compound	space group	case	functional	median free path (heat carriers) [nm]	median speed (heat carriers) [km/s]	median lifetime (heat carriers) [ps]
Ca2PbO4	Pbam	at 300 K	DFT-r2SCAN	32	2.8	10